When the gas-phase ligand exchange NiH(tmeda)Cl + SiH4 → NiH2(tmeda) + SiH3Cl (tmeda: tetramethylethylenediamine) is calculated with ωB97M-V//ωB97X-D3(BJ) (remark: not checked against measurements; a ground state's spin is unsure), the singlet TS enthalpy relative to isolated reactants (T = 298 K) is 76.1 kJ/mol.
When the O-transfer channel of the gas-phase MoBr4 + N2O reaction leading to MoOBr4 + N2 is calculated with ωB97M-V//ωB97X-D3(BJ) (remark: this method missed its lab check on activation energies; spin-contaminated; a far lower saddle may exist), the singlet TS enthalpy relative to isolated reactants (T = 298 K) is 148.2 kJ/mol.
When the gas-phase protolysis MoOCl3F + HF → MoOCl2F2 + HCl is calculated with ωB97M-V//ωB97X-D3(BJ) (remark: this method missed its lab check on activation energies), the singlet TS enthalpy relative to isolated reactants (T = 298 K) is 21.1 kJ/mol.
We ran ωB97M-V//ωB97X-D3(BJ) on the gas-phase reaction MoHCl4 + H2 → MoH2Cl3 + HCl (remark: this method missed its lab check on activation energies; a lower saddle may exist) and found that its enthalpy barrier at 298 K with respect to the free reactants on the doublet potential energy surface is 93.5 kJ/mol.
When the abstraction (PhEt)Ru(C4H6) + O → Ru(cyclo[C(CH2CH2)CHCHCHCHCH])(CH2CHCHCH2) + OH in the gas phase (PhEt: ethylbenzene) is calculated with ωB97M-V//ωB97X-D3(BJ) (ωB97X-V for some structures) (remark: this method missed its lab check on activation energies; the saddle lies below the separated products), the enthalpic barrier at 298 K from infinitely separated reactants along the triplet reaction path is -90.4 kJ/mol.
When the gas-phase reaction AlH2(CH3) + H2 → AlH3 + CH4 is calculated with PBE0-D3(BJ)//ωB97X-D3(BJ) (remark: the same calculation in ωB97M-V missed its lab check on activation energies), the singlet TS enthalpy relative to isolated reactants (T = 298 K) is 91.1 kJ/mol.
When the abstraction reaction Sn(CH3)4 + Cl → Sn(CH2)(CH3)3 + HCl in the gas phase is calculated with PW6B95-D3(BJ)//ωB97X-D3(BJ) (remark: the same calculation in ωB97M-V missed its lab check on activation energies; the saddle lies below the separated products), the enthalpy barrier at 298 K with respect to the free reactants on the doublet potential energy surface is -25.8 kJ/mol.
When the gas-phase addition MoOCl4 + HCOOH → Mo(HCOO)(OH)Cl4 is calculated with PBE0-D3(BJ)//ωB97X-D3(BJ) (remark: not checked against measurements), the singlet TS enthalpy relative to isolated reactants (T = 298 K) is 91.2 kJ/mol.
When the gas-phase abstraction Ti(CH3)Cl3 + H → Ti(CH2)Cl3 + H2 is calculated with ωB97M-V//ωB97X-D3(BJ) (remark: this method missed its lab check on activation energies), the enthalpy barrier at 298 K with respect to the free reactants on the doublet potential energy surface is 30.9 kJ/mol.
We ran PW6B95-D3(BJ)//ωB97X-D3(BJ) on the gas-phase reaction AlH(CH3)(OH) + H2O → AlH(OH)2 + CH4 (remark: the same calculation in ωB97M-V missed its lab check on activation energies) and found that its singlet TS enthalpy relative to isolated reactants (T = 298 K) is -7.9 kJ/mol.
We ran ωB97M-V//ωB97X-D3(BJ) on the gas-phase proton-transfer ligand exchange between AlH(CH3)2 and HN(CH3)2 forming AlH(N(CH3)2)(CH3) + CH4 (remark: this method missed its lab check on activation energies) and found that its singlet TS enthalpy relative to isolated reactants (T = 298 K) is 9.0 kJ/mol.
When the gas-phase reaction GeH4 + CH3CH(CH3)OH → GeH3OCH(CH3)2 + H2 is calculated with ωB97M-V//ωB97X-D3(BJ) (remark: this method missed its lab check on activation energies), the singlet TS enthalpy relative to isolated reactants (T = 298 K) is 175.3 kJ/mol.